Q: What does r2SCAN+rVV10 with HSE06 band edges give for a Sc₃InN(111) [Pm3̄m]/lanthanum oxide (0001) [P3̄m1] Schottky contact (remark: this method failed a lab check: a barrier's change between two metals on one substrate)?
A: The electron barrier is 1.00 eV and the hole barrier is 4.27 eV.

Q: What does r2SCAN+rVV10 give for Pnma Ru2Si(001) on P63/mmc GaSe(0001) (remark: this method failed a lab check: work of separation)?
A: The work of separation is 0.581 J/m².

Task: estimate the r2SCAN+rVV10 with HSE06 band edges result for a titanium aluminide (101) [P4/mmm]/yttrium tantalate (001) [P2/c] Schottky contact (remark: this method failed a lab check: a barrier's change between two metals on one substrate).
Answer: electron barrier 1.33 eV and hole barrier 4.30 eV

Q: What does r2SCAN+rVV10 with HSE06 band edges give for a NbPd₃(001) [I4/mmm]/NbBO₄(110) [I4₁/amd] Schottky contact (remark: this method failed a lab check: a barrier's change between two metals on one substrate)?
A: The electron barrier is 0.603 eV and the hole barrier is 3.70 eV.

Task: estimate the r2SCAN+rVV10 with HSE06 band edges result for Rh(111) on LaAlO3(10−14) (rhombohedral perovskite structure).
Answer: electron barrier 2.09 eV

Task: estimate the r2SCAN+rVV10 result for In(101) on Sr-ended SrZrO3(010) (orthorhombic perovskite structure) (remark: this method failed a lab check: a work of adhesion's change between two substrates).
Answer: work of separation 0.730 J/m², work of adhesion (at most twice the metal's surface energy) 0.727 J/m² and contact angle 66.0 degrees

Q: What does HSE06 + spin-orbit coupling give for the gallium arsenide/gallium phosphide heterojunction (substrate: GaAs₀.₇₅P₀.₂₅(001))?
A: The electron barrier from the first layer into the second is 0.00223 eV, the hole barrier from the first layer into the second is 0.392 eV, the calculated first layer's gap is 1.36 eV and the calculated second layer's gap is 1.76 eV.

Task: estimate the r2SCAN+rVV10 result for magnesium titanate (0001) [R3̄] grown on manganese titanate (0001) [R3̄].
Answer: work of separation 2.39 J/m², shortest distance across 2.17 Å and interface dipole 0.115 eV